At the r2SCAN with half a core hole level, an O atom (neighbours Zn at 1.95 Å (which has 4 O), Zn at 2.13 Å (4 O), In at 2.18 Å (5 O), In at 2.30 Å (6 O); 2.21 Å from the defect) at an O vacancy (charge +2; the missing O was bonded to 1 In and 4 Zn; nearest metals Zn at 2.0 Å, Zn at 2.0 Å, In at 2.3 Å, Zn at 2.8 Å and Zn at 2.9 Å) in amorphous indium zinc oxide with an atomic In:Zn ratio of 1:3 (broadening = 1 eV, energy calibrated to expt. ZnO peak) (remark: such values missed their lab check; a learned potential made the glass) shows an onset of the O K-edge absorption (where the cross-section reaches 0.25 Mb) of 531.44 eV, a centroid of the O K-edge absorption (over 528 to 548 eV) of 538.29 eV, a peak energy of the O K-edge absorption (1st of 4 peaks) of 533.7 eV, a peak energy of the O K-edge absorption (2nd of 4 peaks) of 535.6 eV, a peak energy of the O K-edge absorption (3rd of 4 peaks) of 540.0 eV and a peak energy of the O K-edge absorption (4th of 4 peaks) of 546.0 eV.